Computed values

With DFT-PBEsol, we obtain for Sc$_8$CdGa$_{23}$ [P4/mmm, #123] an electronic DOS in a window of about ±0.4 eV centered on the Fermi energy of 0.343 states/eV per atom.